Computed values

CdAlH5 in Immm; SCAN (remark: doubtful: it includes the strain energy of another functional's geometry); E_form 0.10 eV/atom
Ti3GaC in Pm-3m, no. 221; RPA@PBEsol (remark: doubtful: it includes the strain energy of another functional's geometry); E_form -0.67 eV/atom
ordered HgSi0.25Ge0.75 in Pmm2, no. 25; r²SCAN; E_form 0.23 eV/atom
Ti2RuC in P63/mmc, no. 194; HSE; E_form -0.72 eV/atom